When Ti4AlC2O (P-6m2) is calculated with OFR2, the cell volume per atom is 12 Å³/atom.